Simulation summary

compound	space group	case	functional	average volume per atom [Å3/atom]
rhombohedral InO3Sb	R3m	under an applied pressure of 6 GPa	DFT (r2SCAN)	15